r2SCAN meta-GGA run on MgNi3Si2 in P6_3/mmc, No. 194 finished: ΔE_f = -0.47 eV/atom
r2SCAN meta-GGA run on BaO3 in Aea2, No. 41 finished: ΔE_f = -1.47 eV/atom